Task: estimate the PET-OMat-S (machine-learned potential) result for YScGe (I4/mmm).
Answer: C44 41.35 GPa

Task: estimate the PET-MAD-S 1.6 (machine-learned potential) result for LuYOsCu (F-43m).
Answer: Voigt–Reuss–Hill shear modulus 37.41 GPa, polycrystalline Young's modulus (Hill) 100.3 GPa, C11 145.6 GPa, C12 84.50 GPa, C44 42.82 GPa and Hill-averaged Poisson ratio 0.341